Computed values

r2SCAN+rVV10 run on β-Si3N4(0001) with 6.0 F and 6.0 NH per nm², ligand transfer F* + Sn(acac)2 → acac* + SnF(acac), which hands acac to a top Si atom (originally bonded to 3 N and 1 F), 1.50 nm² cell finished: r(O-Si) at the TS, bond formed = 1.74 angstrom, r(Sn-F) at the TS, bond formed = 2.11 angstrom, Sn–O distance at the saddle point, shorter of two bonds broken by the reaction = 2.52 angstrom, Sn-O distance at the transition state, a bond that the reaction breaks, longer of two = 2.93 angstrom, interatomic F-Si distance in the activated complex (bond cleaved by the reaction) = 2.27 angstrom, minimum possible magnitude of the TS imaginary frequency = 138 cm^-1